First-principles data

Q: What does r2SCAN ΔSCF on r2SCAN+rVV10 geometries give for a surface O atom (bonded to H and Zn, and to Al of the adsorbate; 0.7 Å above the adsorbate-free surface's top heavy atom) beside reacted AlEt3 (split into C4H10Al (on O) and C2H5 (on Zn)) on hydroxyl-covered wurtzite-type ZnO(0001) bearing 5.6 bridge-bonded OH groups per square nanometer (θ = 0.92 nm⁻²) (remark: its lab check passed, but had no case like this; the slab has an unscreened polarization field; other products may be lower)?
A: The O 1s core-level shift from the substrate line (final-state part only) is 1.49 eV.

Task: estimate the harmonic transition-state theory on optB88-vdW//rev-vdW-DF2 result for the reaction Cu(iPr-amd)* → Cu(CH3CH(CH2)NC(CH3)NCH(CH3)CH3)* + H* on Al-terminated θ-CuAl2(001) precovered with 5.5 C2H5 per nm² (1.83 nm² cell, iPr-amd: N,N'-diisopropylacetamidinate) (remark: the same calculation in rev-vdW-DF2 missed its lab check on clean surfaces' barriers; the surface itself rearranges; the layer rearranges into a higher form than its reference, and a lower one may exist; may be too fast, as any rise to the separated fragments isn't counted).
Answer: log10 of the reactive uptake coefficient at 300 °C, excluding site blocking by the layer -4.6

Q: What does LAK on r2SCAN geometries give for an In atom (bonded to 6 O; 3.91 Å from the defect) at an O vacancy with one H 2.1 Å away (charge -1; as H on metal; the missing O was bonded to 3 In and 1 Zn; the metals nearest to the vacant site are In at 1.6 Å, In at 1.8 Å, Zn at 2.4 Å, In at 2.8 Å and In at 3.5 Å) in amorphous In-Ga-Zn oxide (In:Ga:Zn = 10:1:1) (remark: such values missed their lab check, which had only other elements; a learned potential made the glass; it may ionize in a larger cell; metals trap two of the electrons, and in HSE06 such forms are almost never as stable as charge +1)?
A: The ¹¹⁵In quadrupole coupling C_Q (eQV_zz/h) is -309 MHz.

Task: estimate the r²SCAN result for one S atom captured by the Rh monovacancy in RhAl (Pm-3m, cubic) (remark: not checked against measurements; the small cell strains the interstitial, raising its energy).
Answer: log₁₀(N_vac/N_host) for a trapped S fraction of 0.5 at T = 100 °C -50.2, log₁₀(N_vac/N_host) for a trapped S fraction of 0.5 at T = 400 °C -28.3 and log₁₀(N_vac/N_host) for a trapped S fraction of 0.5 at T = 800 °C -18.1

Q: What does HSE06 give for interstitial O in a non-crystalline In-Ga-Zn mixed oxide (In:Ga:Zn = 1:2:1 by moles of metal) (at a site where it rests at charge 0 as a peroxide ion, with O bonded to Ga at 1.91 Å, Zn at 1.94 Å, and O bonded to Ga at 1.87 Å) (remark: a learned potential made the glass; not checked against measurements, and a related check on crystals missed; a single hole may be bound too weakly; one site in one model; includes a lasting rearrangement of the glass)?
A: The correlation energy U including structural relaxation is -0.61 eV.

Task: estimate the rev-vdW-DF2 result for an ordered monolayer of the sulfonic acid C18H38O3S (R-SO3H → RSO3* + ½ H2, R = octadecyl) on bare (100) surface of TiN (coverage 3.2 molecules nm⁻², 2 per surface cell) (remark: this kind of calculation missed its lab check).
Answer: monolayer thickness (top atom of the uncoated surface to top atom of the molecules, excluding H) 15.9 Å

Q: What does r²SCAN give for the oxygen-titanium pair (O_i–Ti_In) in bixbyite In2O3 (Ia-3, cubic) (q = -1, 6-fold coordinated In site, host In–O bond lengths 2.13–2.23 Å) (remark: such values missed their lab check)?
A: The O 1s E_B(defective) − E_B(pristine) in the initial-state picture for an atom 0.9 Å from the defect centre is -1.10 eV, the O 1s E_B(defective) − E_B(pristine) in the initial-state picture for an atom 2.0 Å from the defect centre is -0.93 eV, the O 1s binding energy shift from the defect-free crystal in the initial-state approximation, for one atom 2.1 Å from the defect centre (lower value of 2 site types at this distance) is -0.82 eV, the initial-state chemical shift of the oxygen 1s binding energy, referenced to the perfect lattice, for the atom with the higher value of 2 distinct kinds lying 2.1 Å from the centre of the defect is -0.35 eV, the O 1s E_B(defective) − E_B(pristine) in the initial-state picture for an atom 2.5 Å from the defect centre is -0.41 eV and the O 1s E_B(defective) − E_B(pristine) in the initial-state picture for an atom 3.0 Å from the defect centre is -0.48 eV.

Task: estimate the PBEsol on HSE06 geometries result for the fluorine-fluorine pair (FO–FO) in rutile TiO2 (P42/mnm, tetragonal) (charge 0, spin 1, about C2 symmetry, nucleus: Ti with 6 O at 1.91 to 2.00 Å, 3.56 Å from the atom with the most spin, mean of 2 alike) (remark: not checked against measurements).
Answer: e²qQ/h of ⁴⁷Ti -12.5 MHz